When neutral tin on the nickel site (site 3 of 4) in monoclinic La₃Ni₈Sn in Cm (relative to the pure elements, supercell of 36 atoms) is calculated with PBEsol, the formation energy is 0.29 eV.
When a neutral Cu-on-Si antisite in Sc3Cu4Si2 in P-62m (27-atom cell, from the pure elements) is calculated with rev-vdW-DF2 (remark: doubtful: it includes the strain energy of another functional's geometry), the formation energy is 1.69 eV.
We ran HSE06 on a neutral germanium-site vacancy in tetragonal NaGaGeO₄ in I4̄ (relative to the pure elements, supercell of 35 atoms) and found that its formation energy is 11.70 eV.
When a neutral iron-site vacancy (site 2 of 4) in cubic MnFe₁₅ in Pm3̄m (32-atom host supercell, Fe-rich regime) is calculated with r²SCAN, the formation energy is 1.72 eV.
When a neutral oxygen-site vacancy in trigonal Ag₃O in P3̄1m (24-atom host supercell, O-rich regime) is calculated with MS0 (remark: doubtful: it includes the strain energy of another functional's geometry), the formation energy is 0.63 eV.
We ran HSE06 on a neutral oxygen-site vacancy in cubic Li₃SrNb₄O₁₂ in Im3̄ (relative to the pure elements, supercell of 40 atoms) (remark: doubtful: it includes the strain energy of another functional's geometry) and found that its formation energy is 6.36 eV.
When a neutral As vacancy (site 1 of 3) in InGa7P5As3 in Cm (32-atom cell, from the pure elements) is calculated with r²SCAN, the formation energy is 3.51 eV.
We ran r²SCAN on a neutral tungsten-site vacancy (6-fold site) in monoclinic TaW₂MoAs₆ in Cm (relative to the pure elements, supercell of 30 atoms) and found that its formation energy is 1.90 eV.
We ran r²SCAN on neutral aluminum on the yttrium site in orthorhombic YGa₂AlN₄ in Pmm2 (relative to the pure elements, supercell of 32 atoms) and found that its formation energy is 0.00 eV.
We ran LDA on a neutral calcium-site vacancy in cubic CaPd₃S₄ in Pm3̄n (relative to the pure elements, supercell of 32 atoms) (remark: doubtful: it includes the strain energy of another functional's geometry) and found that its formation energy is 6.69 eV.
When a neutral scandium-site vacancy in rhombohedral ScAu₄Zn₂Al in R3̄m (relative to the pure elements, supercell of 32 atoms) is calculated with AM05 (remark: doubtful: it includes the strain energy of another functional's geometry), the formation energy is 3.02 eV.
When neutral interstitial antimony in rhombohedral Ga₅Al₂As₆Sb in R3m (relative to the pure elements, supercell of 42 atoms) is calculated with MACE-MPA-0 (machine-learned potential), the formation energy is 3.15 eV.
When a neutral magnesium-site vacancy in rhombohedral MgY₂GeO₆ in R3̄ (relative to the pure elements, supercell of 40 atoms) is calculated with SOGGA, the formation energy is 8.52 eV.
When a neutral S vacancy (site 3 of 6) in SnPtS3Te in Cm (24-atom cell, from the pure elements) is calculated with r²SCAN+D3(BJ), the formation energy is 2.11 eV.
We ran PBEsol on a neutral titanium-site vacancy in cubic Ba₂TiMoO₆ in Fm3̄m (relative to the pure elements, supercell of 40 atoms) and found that its formation energy is 5.44 eV.
When neutral interstitial hydrogen in orthorhombic Nb₂WMoSi₈ in Cmm2 (relative to the pure elements, supercell of 36 atoms) is calculated with r²SCAN+SOC (remark: doubtful: it includes the strain energy of another functional's geometry), the formation energy is 0.49 eV.
When neutral lanthanum on the niobium site in tetragonal LaNb₂Al₄ in I4/mmm (relative to the pure elements, supercell of 28 atoms) is calculated with PET-OMat-S (machine-learned potential), the formation energy is 1.55 eV.
When a neutral molybdenum-site vacancy in trigonal Ta₄NbMoC₃ in P3m1 (relative to the pure elements, supercell of 36 atoms) is calculated with PET-OMAD-S (machine-learned potential), the formation energy is 3.61 eV.
When a neutral molybdenum-site vacancy (site 1 of 4) in tetragonal TaMo₃ in P4/mmm (32-atom host supercell, Ta-rich regime) is calculated with HSE06 (remark: doubtful: it includes the strain energy of another functional's geometry), the formation energy is 3.74 eV.
When neutral interstitial lithium in trigonal CsYCdBr₆ in P312 (relative to the pure elements, supercell of 27 atoms) is calculated with PBEsol (remark: doubtful: the cell's symmetry or starting geometry may have kept it from a lower structure), the formation energy is -0.43 eV.
When neutral bismuth on the phosphorus site in tetragonal Ba₄PBiO in I4mm (relative to the pure elements, supercell of 35 atoms) is calculated with vdW-DF (remark: doubtful: it includes the strain energy of another functional's geometry), the formation energy is 0.41 eV.
We ran AM05 on neutral cadmium on the antimony site in tetragonal NaCdSb in P4/nmm (relative to the pure elements, supercell of 24 atoms) (remark: doubtful) and found that its formation energy is 1.16 eV.
We ran r²SCAN on a neutral oxygen-site vacancy (site 3 of 3) in monoclinic TlPO₃ in P2₁/c (relative to the pure elements, supercell of 40 atoms) and found that its formation energy is 3.84 eV.
When a neutral Mg-on-Eu antisite in EuMg2Sb2 in P-3m1 (30-atom cell, from the pure elements) is calculated with HSE06 (remark: doubtful: it includes the strain energy of another functional's geometry), the formation energy is 2.17 eV.